DFT results

WGaAl4 (P6_322); r²SCAN; line resistivity at 8 nm linewidth and 300 K (square cross-section, r2SCAN): 32.4 μΩ·cm
B2 IrAl (Pm-3m); r²SCAN; line resistivity at 8 nm linewidth and 300 K (square cross-section, r2SCAN): 40.0 μΩ·cm; electronic thermal conductivity at 300 K: 223 W/m-K
Hf2BiP (P6_3/mmc); r²SCAN; line resistivity at 8 nm linewidth and 300 K (square cross-section, r2SCAN): 76.2 μΩ·cm
tantalum monohydride (Cccm); r²SCAN; line resistivity at 8 nm linewidth and 300 K (square cross-section, r2SCAN): 20.8 μΩ·cm